{"formula": "α-quartz SiO2", "sg": "P3221", "case": "interstitial F", "xc": "DD-RSH-CAM", "remark": "a lower state may be missing; this method missed its lab check on levels", "zero-phonon line energy E_ZPL for capture of an electron by the defect with charge 0 [eV]": 6.49, "Franck–Condon shift for electron capture at charge 0 [eV]": 2.52, "average phonon energy for electron capture in charge state 0 [meV]": 75, "configuration-coordinate crossing-point barrier for electron capture by the 0 charge state [eV]": 1.56, "photoluminescence peak energy for radiative recombination of a conduction-band electron with the defect in charge state 0 [eV]": 3.96, "emission bandwidth at 300 K for electron capture by a center of charge 0 [eV]": 1.08}
{"formula": "bromellite (BeO)", "case": "Sb incorporated on the Be sublattice", "xc": "HSE06", "zero-phonon line (ZPL) for hole capture at q = 0 [eV]": 5.90, "Franck–Condon shift for hole capture at charge 0 [eV]": 1.44, "average vibrational quantum for hole capture by a center of charge 0 [meV]": 87, "lower-bound Huang-Rhys factor for capture of a hole by the defect with charge 0": 16.6, "classical NMP hole-capture barrier (initial charge state 0) [eV]": 3.46, "emission peak energy for radiative hole capture in charge state 0 [eV]": 4.46}
{"formula": "ferroelectric LiTaO3", "sg": "R3c", "case": "interstitial Ru", "xc": "DD-RSH-CAM", "remark": "a lower state may be missing; this method missed its lab check on levels", "zero-phonon line (ZPL) for hole capture at q = +2 [eV]": 3.62, "Franck–Condon shift for hole capture at charge +2 [eV]": 1.21, "average vibrational quantum for hole capture by a center of charge +2 [meV]": 71, "lower-bound Huang-Rhys factor for capture of a hole by the defect with charge +2": 17.0, "classical NMP hole-capture barrier (initial charge state +2) [eV]": 1.20, "emission peak energy for radiative hole capture in charge state +2 [eV]": 2.41}
{"formula": "2H-MoS2", "sg": "P63/mmc", "case": "Hf incorporated on the Mo sublattice", "xc": "r2SCAN+rVV10 with HSE06 band edges", "zero-phonon line (ZPL) for hole capture at q = -2 [eV]": 0.79, "Franck–Condon shift for hole capture at charge -2 [eV]": 0.01, "FWHM at 300 K of the luminescence from hole capture by a centre of charge -2 [eV]": 0.06}
{"formula": "anatase TiO2", "sg": "I41/amd", "case": "Mn on Ti's site", "xc": "DD-RSH-CAM", "remark": "this method missed its lab check on levels", "zero-phonon line energy E_ZPL for capture of an electron by the defect with charge 0 [eV]": 2.65, "Franck–Condon shift for electron capture at charge 0 [eV]": 1.29, "average phonon energy for electron capture in charge state 0 [meV]": 89, "lower limit of the Huang-Rhys parameter for electron capture at q = 0": 14.6, "configuration-coordinate crossing-point barrier for electron capture by the 0 charge state [eV]": 0.36, "photoluminescence peak energy for radiative recombination of a conduction-band electron with the defect in charge state 0 [eV]": 1.36}
{"formula": "orthorhombic Ta3N5", "case": "Ni incorporated on the Ta sublattice, on the 8f site with 6 N neighbours at a mean 2.09 Å", "xc": "r2SCAN with HSE06 band edges", "remark": "this method missed its lab check on levels", "zero-phonon line energy E_ZPL for capture of an electron by the defect with charge -1 [eV]": 1.16, "Franck–Condon shift for electron capture at charge -1 [eV]": 0.59, "average phonon energy for electron capture in charge state -1 [meV]": 66, "lower limit of the Huang-Rhys parameter for electron capture at q = -1": 8.9, "configuration-coordinate crossing-point barrier for electron capture by the -1 charge state [eV]": 0.14, "emission bandwidth at 300 K for electron capture by a center of charge -1 [eV]": 0.50}
{"formula": "ordered Hf0.5Zr0.5O2", "sg": "Cmmm", "case": "Gd incorporated on the Zr sublattice", "xc": "DD-RSH-CAM", "remark": "a lower state may be missing; this method missed its lab check on levels", "zero-phonon line energy E_ZPL for capture of an electron by the defect with charge 0 [eV]": 5.15, "Franck–Condon shift for electron capture at charge 0 [eV]": 1.54, "average phonon energy for electron capture in charge state 0 [meV]": 47, "lower limit of the Huang-Rhys parameter for electron capture at q = 0": 32.6, "configuration-coordinate crossing-point barrier for electron capture by the 0 charge state [eV]": 2.11, "photoluminescence peak energy for radiative recombination of a conduction-band electron with the defect in charge state 0 [eV]": 3.60}
{"formula": "InAl7N8", "sg": "Cm", "case": "Mo on Al's site, an ordered alloy, on the 4b site with 4 N neighbours at a mean 1.90 Å", "xc": "r2SCAN with HSE06 band edges", "zero-phonon line energy E_ZPL for capture of an electron by the defect with charge +2 [eV]": 2.76, "Franck–Condon shift for electron capture at charge +2 [eV]": 0.63, "average phonon energy for electron capture in charge state +2 [meV]": 89, "lower limit of the Huang-Rhys parameter for electron capture at q = +2": 7.0, "configuration-coordinate crossing-point barrier for electron capture by the +2 charge state [eV]": 1.81, "emission bandwidth at 300 K for electron capture by a center of charge +2 [eV]": 0.57}
{"formula": "2H-WS2", "sg": "P63/mmc", "case": "interstitial Si", "xc": "r2SCAN+rVV10 with HSE06 band edges", "remark": "a lower state may be missing", "zero-phonon line (ZPL) for hole capture at q = +1 [eV]": 0.83, "Franck–Condon shift for hole capture at charge +1 [eV]": 0.03, "FWHM at 300 K of the luminescence from hole capture by a centre of charge +1 [eV]": 0.09}
{"formula": "cubic TiSrO3", "case": "Cr incorporated on the Ti sublattice", "xc": "HSE06", "remark": "this method missed its lab check on levels", "zero-phonon line energy E_ZPL for capture of an electron by the defect with charge 0 [eV]": 2.15, "Franck–Condon shift for electron capture at charge 0 [eV]": 1.04, "average phonon energy for electron capture in charge state 0 [meV]": 87, "lower limit of the Huang-Rhys parameter for electron capture at q = 0": 11.9, "configuration-coordinate crossing-point barrier for electron capture by the 0 charge state [eV]": 0.29, "photoluminescence peak energy for radiative recombination of a conduction-band electron with the defect in charge state 0 [eV]": 1.11}
{"formula": "w-InN", "case": "interstitial Cu atom", "xc": "DD-RSH-CAM", "remark": "an unsure finite-size correction; a lower state may be missing; a charge may not be stable; this method missed its lab check on levels", "zero-phonon line energy E_ZPL for capture of an electron by the defect with charge +2 [eV]": 0.39, "Franck–Condon shift for electron capture at charge +2 [eV]": 0.61, "average phonon energy for electron capture in charge state +2 [meV]": 56, "lower limit of the Huang-Rhys parameter for electron capture at q = +2": 10.9, "configuration-coordinate crossing-point barrier for electron capture by the +2 charge state [eV]": 0.02}
{"formula": "zincblende SiC", "case": "vanadium incorporated on the C sublattice", "xc": "HSE06", "remark": "this method missed its lab check on levels", "zero-phonon line (ZPL) for hole capture at q = +1 [eV]": 1.25, "Franck–Condon shift for hole capture at charge +1 [eV]": 0.45, "average vibrational quantum for hole capture by a center of charge +1 [meV]": 60, "lower-bound Huang-Rhys factor for capture of a hole by the defect with charge +1": 7.6, "classical NMP hole-capture barrier (initial charge state +1) [eV]": 0.35, "emission peak energy for radiative hole capture in charge state +1 [eV]": 0.80}
{"formula": "monoclinic ZrO2", "sg": "P21/c", "case": "interstitial Mo atom", "xc": "HSE06", "remark": "a lower state may be missing; this method missed its lab check on levels", "zero-phonon line (ZPL) for hole capture at q = +2 [eV]": 2.84, "Franck–Condon shift for hole capture at charge +2 [eV]": 1.42, "average vibrational quantum for hole capture by a center of charge +2 [meV]": 45, "classical NMP hole-capture barrier (initial charge state +2) [eV]": 0.36, "emission peak energy for radiative hole capture in charge state +2 [eV]": 1.42, "FWHM at 300 K of the luminescence from hole capture by a centre of charge +2 [eV]": 0.71}
{"formula": "greenockite (CdS)", "case": "Co incorporated on the Cd sublattice", "xc": "r2SCAN+rVV10 with HSE06 band edges", "remark": "this method missed its lab check on levels", "zero-phonon line energy E_ZPL for capture of an electron by the defect with charge +1 [eV]": 2.01, "Franck–Condon shift for electron capture at charge +1 [eV]": 0.26, "average phonon energy for electron capture in charge state +1 [meV]": 36, "lower limit of the Huang-Rhys parameter for electron capture at q = +1": 7.2, "configuration-coordinate crossing-point barrier for electron capture by the +1 charge state [eV]": 2.92, "emission bandwidth at 300 K for electron capture by a center of charge +1 [eV]": 0.29}
{"formula": "β-Si3N4", "case": "interstitial Zn atom", "xc": "HSE06", "remark": "a lower state may be missing; this method missed its lab check on levels", "zero-phonon line (ZPL) for hole capture at q = 0 [eV]": 3.03, "Franck–Condon shift for hole capture at charge 0 [eV]": 0.82, "average vibrational quantum for hole capture by a center of charge 0 [meV]": 74, "classical NMP hole-capture barrier (initial charge state 0) [eV]": 1.50, "emission peak energy for radiative hole capture in charge state 0 [eV]": 2.21, "FWHM at 300 K of the luminescence from hole capture by a centre of charge 0 [eV]": 0.61}
{"formula": "ferroelectric LiNbO3", "sg": "R3c", "case": "interstitial Ni", "xc": "r2SCAN with HSE06 band edges", "remark": "a lower state may be missing", "zero-phonon line energy E_ZPL for capture of an electron by the defect with charge +4 [eV]": 3.09, "Franck–Condon shift for electron capture at charge +4 [eV]": 1.02, "average phonon energy for electron capture in charge state +4 [meV]": 67, "lower limit of the Huang-Rhys parameter for electron capture at q = +4": 15.2, "configuration-coordinate crossing-point barrier for electron capture by the +4 charge state [eV]": 1.04, "emission bandwidth at 300 K for electron capture by a center of charge +4 [eV]": 0.67}
{"formula": "CuAu-ordered GaAlAs2", "sg": "P-4m2", "case": "Ru on Ga's site, an ordered alloy", "xc": "DD-RSH-CAM", "zero-phonon line (ZPL) for hole capture at q = -1 [eV]": 1.22, "Franck–Condon shift for hole capture at charge -1 [eV]": 0.19, "average vibrational quantum for hole capture by a center of charge -1 [meV]": 29, "lower-bound Huang-Rhys factor for capture of a hole by the defect with charge -1": 6.5, "classical NMP hole-capture barrier (initial charge state -1) [eV]": 1.42, "emission peak energy for radiative hole capture in charge state -1 [eV]": 1.03}
{"formula": "ordered GeSe0.75S0.25", "sg": "P-1", "case": "As incorporated on the Ge sublattice, an ordered alloy, on the 2i site with 1 S + 2 Se neighbours at a mean 2.53 Å", "xc": "r2SCAN+rVV10 with HSE06 band edges", "remark": "this method missed its lab check on levels", "zero-phonon line energy E_ZPL for capture of an electron by the defect with charge 0 [eV]": 0.73, "Franck–Condon shift for electron capture at charge 0 [eV]": 0.66, "average phonon energy for electron capture in charge state 0 [meV]": 11, "lower limit of the Huang-Rhys parameter for electron capture at q = 0": 61.4, "configuration-coordinate crossing-point barrier for electron capture by the 0 charge state [eV]": 0.00}
{"formula": "α-Ga2O3", "sg": "R-3c", "case": "Gd incorporated on the Ga sublattice", "xc": "HSE06", "remark": "a charge may not be stable", "zero-phonon line energy E_ZPL for capture of an electron by the defect with charge +1 [eV]": 4.14, "Franck–Condon shift for electron capture at charge +1 [eV]": 1.41, "average phonon energy for electron capture in charge state +1 [meV]": 63, "lower limit of the Huang-Rhys parameter for electron capture at q = +1": 22.6, "configuration-coordinate crossing-point barrier for electron capture by the +1 charge state [eV]": 1.32, "photoluminescence peak energy for radiative recombination of a conduction-band electron with the defect in charge state +1 [eV]": 2.73}
{"formula": "2H-MoSe2", "sg": "P63/mmc", "case": "B incorporated on the Mo sublattice", "xc": "r2SCAN+rVV10 with HSE06 band edges", "remark": "a lower state may be missing; this method missed its lab check on levels", "zero-phonon line energy E_ZPL for capture of an electron by the defect with charge 0 [eV]": 0.79, "Franck–Condon shift for electron capture at charge 0 [eV]": 0.04, "emission bandwidth at 300 K for electron capture by a center of charge 0 [eV]": 0.11}
{"formula": "ferroelectric orthorhombic HfO2", "case": "interstitial F atom", "xc": "r2SCAN with HSE06 band edges", "remark": "a lower state may be missing", "zero-phonon line energy E_ZPL for capture of an electron by the defect with charge 0 [eV]": 4.65, "Franck–Condon shift for electron capture at charge 0 [eV]": 1.58, "average phonon energy for electron capture in charge state 0 [meV]": 60, "configuration-coordinate crossing-point barrier for electron capture by the 0 charge state [eV]": 1.50, "emission bandwidth at 300 K for electron capture by a center of charge 0 [eV]": 0.80}
{"formula": "c-BP", "case": "interstitial C atom", "xc": "r2SCAN with HSE06 band edges", "remark": "a lower state may be missing", "zero-phonon line (ZPL) for hole capture at q = 0 [eV]": 1.05}
{"formula": "ordered InAs0.25P0.75", "sg": "P-43m", "case": "interstitial Cr atom, an ordered alloy", "xc": "DD-RSH-CAM", "remark": "a lower state may be missing; a charge may not be stable; this method missed its lab check on levels", "zero-phonon line energy E_ZPL for capture of an electron by the defect with charge +2 [eV]": 0.89}
{"formula": "h-BN", "case": "Cu incorporated on the B sublattice", "xc": "HSE06", "remark": "this method missed its lab check on levels", "zero-phonon line (ZPL) for hole capture at q = -1 [eV]": 2.81, "Franck–Condon shift for hole capture at charge -1 [eV]": 0.40, "average vibrational quantum for hole capture by a center of charge -1 [meV]": 131, "classical NMP hole-capture barrier (initial charge state -1) [eV]": 3.62, "emission peak energy for radiative hole capture in charge state -1 [eV]": 2.41, "FWHM at 300 K of the luminescence from hole capture by a centre of charge -1 [eV]": 0.54}
{"formula": "1T-HfS2", "sg": "P-3m1", "case": "W incorporated on the Hf sublattice", "xc": "r2SCAN+rVV10 with HSE06 band edges", "zero-phonon line energy E_ZPL for capture of an electron by the defect with charge +1 [eV]": 1.06, "Franck–Condon shift for electron capture at charge +1 [eV]": 0.41, "average phonon energy for electron capture in charge state +1 [meV]": 29, "lower limit of the Huang-Rhys parameter for electron capture at q = +1": 14.1, "configuration-coordinate crossing-point barrier for electron capture by the +1 charge state [eV]": 0.26, "emission bandwidth at 300 K for electron capture by a center of charge +1 [eV]": 0.36}
{"formula": "GeSi3", "sg": "P-4m2", "case": "Au on Si's site, an ordered alloy, on the 2g site with 2 Si + 2 Ge neighbours at a mean 2.38 Å", "xc": "HSE06", "remark": "this method missed its lab check on levels", "zero-phonon line (ZPL) for hole capture at q = -1 [eV]": 0.58, "Franck–Condon shift for hole capture at charge -1 [eV]": 0.08, "average vibrational quantum for hole capture by a center of charge -1 [meV]": 32, "lower-bound Huang-Rhys factor for capture of a hole by the defect with charge -1": 2.5, "classical NMP hole-capture barrier (initial charge state -1) [eV]": 0.76, "emission peak energy for radiative hole capture in charge state -1 [eV]": 0.50}
{"formula": "wurtzite AlN", "sg": "P63mc", "case": "Co on Al's site", "xc": "r2SCAN with HSE06 band edges", "remark": "this method missed its lab check on levels", "zero-phonon line energy E_ZPL for capture of an electron by the defect with charge 0 [eV]": 3.11, "Franck–Condon shift for electron capture at charge 0 [eV]": 0.59, "average phonon energy for electron capture in charge state 0 [meV]": 88, "lower limit of the Huang-Rhys parameter for electron capture at q = 0": 6.7, "configuration-coordinate crossing-point barrier for electron capture by the 0 charge state [eV]": 2.70, "emission bandwidth at 300 K for electron capture by a center of charge 0 [eV]": 0.56}
{"formula": "Al3YN4", "sg": "Cm", "case": "Ta incorporated on the Al sublattice, an ordered alloy, on the 2a site with 4 N neighbours at a mean 1.95 Å", "xc": "HSE06", "zero-phonon line (ZPL) for hole capture at q = +1 [eV]": 2.90, "Franck–Condon shift for hole capture at charge +1 [eV]": 0.88, "average vibrational quantum for hole capture by a center of charge +1 [meV]": 71, "lower-bound Huang-Rhys factor for capture of a hole by the defect with charge +1": 12.4, "classical NMP hole-capture barrier (initial charge state +1) [eV]": 1.17, "emission peak energy for radiative hole capture in charge state +1 [eV]": 2.03}
{"formula": "diamond-cubic Ge", "sg": "Fd-3m", "case": "interstitial Ru", "xc": "r2SCAN with HSE06 band edges", "remark": "an unsure finite-size correction; a lower state may be missing; this method missed its lab check on levels", "zero-phonon line energy E_ZPL for capture of an electron by the defect with charge 0 [eV]": 0.38, "Franck–Condon shift for electron capture at charge 0 [eV]": 0.20, "average phonon energy for electron capture in charge state 0 [meV]": 18, "configuration-coordinate crossing-point barrier for electron capture by the 0 charge state [eV]": 0.04}
{"formula": "diamond cubic Si", "case": "substitutional Gd atom", "xc": "DD-RSH-CAM", "remark": "not converged with the cell's size; a charge may not be stable; this method missed its lab check on levels", "zero-phonon line (ZPL) for hole capture at q = -1 [eV]": 0.60}
{"formula": "rhombohedral BaTiO3", "sg": "R3m", "case": "interstitial Al", "xc": "DD-RSH-CAM", "remark": "a lower state may be missing; this method missed its lab check on levels", "zero-phonon line (ZPL) for hole capture at q = +2 [eV]": 3.67, "Franck–Condon shift for hole capture at charge +2 [eV]": 1.34, "average vibrational quantum for hole capture by a center of charge +2 [meV]": 80, "lower-bound Huang-Rhys factor for capture of a hole by the defect with charge +2": 16.7, "classical NMP hole-capture barrier (initial charge state +2) [eV]": 1.02, "emission peak energy for radiative hole capture in charge state +2 [eV]": 2.33}
{"formula": "ZB InP", "case": "Ti incorporated on the In sublattice", "xc": "r2SCAN+rVV10 with HSE06 band edges", "remark": "this method missed its lab check on levels", "zero-phonon line (ZPL) for hole capture at q = 0 [eV]": 0.88, "Franck–Condon shift for hole capture at charge 0 [eV]": 0.13, "average vibrational quantum for hole capture by a center of charge 0 [meV]": 33, "lower-bound Huang-Rhys factor for capture of a hole by the defect with charge 0": 4.0, "classical NMP hole-capture barrier (initial charge state 0) [eV]": 1.05, "FWHM at 300 K of the luminescence from hole capture by a centre of charge 0 [eV]": 0.21}